Computed values

r²SCAN+rVV10 predicts that BaAgScTe3 (Cmcm) has a computed minimum direct band gap of 0.87 eV and a computed band gap with SOC of 0.42 eV.
r²SCAN gives AgCrS2 (P63/mmc) a formation energy relative to the convex hull of 0.0 meV per atom, an E_coh of 3.81 eV per atom and a crystallographic density D_x of 4.75 g/cm³.
r²SCAN predicts that rhombohedral CuAu2Zn4 (No. 166) has a bandwidth of hyperbolic dispersion of 0.00 eV and an interband ε_2 averaged over 800–2500 nm of 48.
r²SCAN predicts that orthorhombic Nd3Co3Ga (No. 63) has a largest sphere-integrated spin magnetic moment (4f moments omitted) of 1.52 μ_B and a min E(other magnetic orders) − min E(altermagnetic orders) of -105 meV per magnetic atom.
r²SCAN gives Hf6InSn (P4/mmm) a R at λ = 450 nm of 50 %, a R at λ = 550 nm of 51 %, a R at λ = 633 nm of 64 % and a R at λ = 650 nm of 64 %.
r²SCAN gives hexagonal Y3Rh2PdSn3 (No. 189) a volume-specific absorption cross-section σ_abs/V of a small sphere in H₂O (400–700 nm) of 14 μm²/μm³ and a volume-specific absorption cross-section σ_abs/V of a small sphere in H₂O (700–1350 nm) of 4.1 μm²/μm³.
r²SCAN+rVV10 predicts that Ba8As4OF2 (I4/mmm) has an electron effective mass m* of 0.59 m0.
r²SCAN+rVV10 gives CsPbPSe4 (Pnma) an electron effective mass m_n* (density of states) of 1.6 m0, a N_C (300 K) of 5e+19 per cm³, a spacing of the two lowest CBs of 0.00 eV, an effective mass (holes) of 2.5 m0, an effective hole mass for density of states calculations of 6.7 m0 and an effective density of states for holes at T = 300 K of 4.3e+20 per cm³.
r²SCAN gives Y3PS2 (Immm) an elastic stiffness C44 of 42.4 GPa, an elastic stiffness C55 of 96.2 GPa and an elastic stiffness C66 of 43.3 GPa.
r²SCAN gives tetragonal TiNbN2 (No. 123) a ⟨V_Bader⟩(Ti) of 8.1 Å3, a ⟨V_Bader⟩(Nb) of 10.5 Å3 and a ⟨V_Bader⟩(N) of 11.0 Å3.
r²SCAN+U+rVV10 gives monoclinic GaTiI4 (No. 12) a VBM-referenced center of mass of the occupied I 5p partial DOS of -3.28 eV.
r²SCAN predicts that Ti2Ni2IrCuAl2 (P-4m2) has a ⟨V_Bader⟩(Ti) of 9.3 Å3, a ⟨V_Bader⟩(Ni) of 15.8 Å3, a ⟨V_Bader⟩(Ir) of 24.9 Å3, a ⟨V_Bader⟩(Cu) of 16.9 Å3 and a ⟨V_Bader⟩(Al) of 6.9 Å3.
r²SCAN gives trigonal GaSnTaO6 (No. 163) an elastic stiffness C11 of 376 GPa, an elastic stiffness C12 of 166 GPa, an elastic stiffness C13 of 151 GPa, an elastic stiffness C33 of 285 GPa, an elastic stiffness C44 of 119 GPa and an elastic stiffness C15 of 5.2 GPa.
r²SCAN+rVV10 gives triclinic C14H11N5 (No. 2) a ⟨V_Bader⟩(C) of 9.3 Å3, a ⟨V_Bader⟩(H) of 6.2 Å3 and a ⟨V_Bader⟩(N) of 16.4 Å3.
HSE predicts that triclinic PdTeBrCl (No. 2) has a computed E_g of 1.48 eV.
r²SCAN gives cubic NaBaIrH6 (No. 216) an average partial charge on sodium by Bader partitioning of 0.87 e, an average partial charge on barium by Bader partitioning of 1.49 e, an average partial charge on iridium by Bader partitioning of 0.02 e and an average partial charge on hydrogen by Bader partitioning of -0.40 e.